Simulation summary

HfO2 in Pca21, C on O's site next to La on Hf's site, charge 0, spin 1/2, on the O site with 4 Hf at a mean 2.18 Å, about C1 symmetry, nucleus: Hf with 6 O at 2.05 to 2.17 Å and 1 C at 2.57 Å, 2.57 Å from the atom with the most spin
functional: hybrid DFT (HSE06)
remark: the electron may be partly the host's own; the isotropic part lacks core polarization
¹⁷⁷Hf HFC principal value A_ii (lowest in magnitude): 46.9 MHz
intermediate-magnitude principal value of the ¹⁷⁷Hf hyperfine tensor: 49.0 MHz
¹⁷⁷Hf A-tensor eigenvalue of largest magnitude: 71.8 MHz